Calculated properties

At the r²SCAN+rVV10 level, a surface Ru atom (bonded to 6 Al and 4 Ru, and to Al of the adsorbate; level with the adsorbate-free surface's top heavy atom) beside reacted AlMe2(OiPr) (split into C4H10AlO (on Al and Ru) and CH3 (on Ru)) on bare RuAl(110) (coverage 1.00 per nm²) (remark: other products may be lower) shows a minimum bond distance r_min(Ru–Al) of 2.54 Å, a maximum Ru–Al bond length of 2.65 Å, a smallest bond length d(Ru–Ru) of 2.90 Å, a maximum Ru–Ru bond length of 3.12 Å and a Ru(surface)-Al(adsorbate) bond distance of 2.53 Å.